Simulation summary

Crystal	Symmetry	Case	Theory	Remark	Electron band mass [m_e]
Sc$_{3}$Al$_{2}$N$_{5}$	#12	-	GGA-PBEsol	doubtful	0.32
HfZrTi$_{2}$S$_{8}$	#1	-	GGA-PBE	doubtful	2.02
3R-WS2	R3m	sheet, 1 layer	r2SCAN+D3(BJ)	-	0.30
SnSi$_{5}$Ge$_{6}$	#8	-	GGA-PBE	doubtful	0.10
Sn2SiGeO8	Pm	-	r²SCAN	-	0.24
Bi4TeS5	-	sheet	GGA-PBEsol	-	0.14
2H-MoTe2	P63/mmc	-	GGA-PBEsol	-	0.49
CdI2-type stannic selenide	-	free-standing 2D crystal, 1-layer	LDA	-	0.31
WMo$_{3}$Te$_{8}$	#25	-	PW91	doubtful	0.49
WMoSe$_{4}$	#51	free-standing 2D crystal, 1-layer	LDA	-	0.44
Be$_{10}$ZnCdO$_{12}$	#1	-	PBE+D3(BJ)	-	0.60
Sc3Al2GaN6	C2/m	-	RPBE	-	0.25